DFT results

Q: What does r2SCAN+rVV10 give for CuTaWO7 (space group P21)?
A: The enthalpy of formation is -2.16 eV per atom.

Task: estimate the r2SCAN+rVV10 result for 1T-ZrS$_2$.
Answer: enthalpy of formation -1.80 eV per atom
Experimentally, ZrS2 (P-3m1) has a formation enthalpy of -135.3 kcal/mol, or -1.956 eV/atom (298 K).

Q: What does r2SCAN give for tetragonal manganese titanium nitride (MnTiN) (space group P4/mmm)?
A: The enthalpy of formation is -1.24 eV per atom.

Task: estimate the r2SCAN result for monoclinic barium molybdenum sulfide (BaMoS$_3$) (space group P2$_1$/m).
Answer: enthalpy of formation -1.48 eV per atom

Q: What does r2SCAN+rVV10 give for tetragonal CuBaLiGeSe$_4$ (space group I-4)?
A: The enthalpy of formation is -1.07 eV per atom.

Q: What does r2SCAN+rVV10 give for trigonal Lu-V-Bi compound LuVBi$_2$ (space group P-3m1)?
A: The enthalpy of formation is -0.38 eV per atom.

Q: What does r2SCAN+rVV10 give for Y4TiF16 (space group P21)?
A: The enthalpy of formation is -4.29 eV per atom.

Task: estimate the r2SCAN+rVV10 result for triclinic Be$_2$BO$_6$N (space group P1).
Answer: enthalpy of formation -1.97 eV per atom

Task: estimate the r2SCAN+rVV10 result for rhombohedral HfZrSnO₅ (space group R-3m).
Answer: enthalpy of formation -3.01 eV per atom

Q: What does r2SCAN give for tetragonal Ni-Pd-Pt compound Ni$_2$Pd$_2$Pt (space group I4/mmm)?
A: The enthalpy of formation is -0.06 eV per atom.

Task: estimate the r2SCAN+rVV10 result for orthorhombic molybdenum selenide (MoSe) (space group Pmm2).
Answer: enthalpy of formation -0.50 eV per atom
Experimentally, Mo6Se6 (phase not stated) has a formation enthalpy of -478.4 kJ/mol (298 K, fluorine combustion calorimetry).

Task: estimate the r2SCAN result for rhombohedral zinc zirconium oxide (ZnZrO$_3$) (space group R-3).
Answer: enthalpy of formation -2.77 eV per atom

Q: What does HSE06 give for cubic TiAlLaSrO$_6$ (space group F-43m)?
A: The enthalpy of formation is -3.34 eV per atom.

Task: estimate the r2SCAN+U result for monoclinic CoRuO$_5$B (space group Cc).
Answer: enthalpy of formation -1.64 eV per atom

Q: What does r2SCAN give for TiCr2In (space group P4mm)?
A: The enthalpy of formation is -0.05 eV per atom.

Task: estimate the r2SCAN result for orthorhombic aluminum zirconium nitride (AlZr$_3$N$_5$) (space group Pnma).
Answer: enthalpy of formation -1.71 eV per atom

Task: estimate the r2SCAN result for orthorhombic yttrium copper germanide (YCu$_3$Ge$_2$) (space group Cmcm).
Answer: enthalpy of formation -0.42 eV per atom

Task: estimate the r2SCAN result for tetragonal Li$_3$Be$_2$PO$_4$F$_4$ (space group P-4).
Answer: enthalpy of formation -2.98 eV per atom

Task: estimate the r2SCAN+U result for trigonal Ru$_3$Mn$_4$Sr$_{12}$Li$_2$O$_{27}$ (space group P3).
Answer: enthalpy of formation -2.53 eV per atom

Task: estimate the r2SCAN+rVV10 result for orthorhombic cobalt iron ruthenium sulfide (Co$_2$FeRuS$_5$) (space group Pca2$_1$).
Answer: enthalpy of formation -0.44 eV per atom

Q: What does r2SCAN give for MgSc2S4 (space group Pbam)?
A: The enthalpy of formation is -1.92 eV per atom.

Q: What does r2SCAN give for tetragonal magnesium manganese aluminum hydride (Mg$_7$Mn$_4$AlH$_{24}$) (space group P-42m)?
A: The enthalpy of formation is -0.20 eV per atom.

Q: What does r2SCAN give for orthorhombic strontium bismuth nickel selenide (SrBi$_2$NiSe$_5$) (space group Cmcm)?
A: The enthalpy of formation is -0.79 eV per atom.

Task: estimate the r2SCAN result for CaC2-type BaC$_2$.
Answer: enthalpy of formation -0.09 eV per atom
Experiment gives it a formation enthalpy of -17.7 kcal/mol (298 K).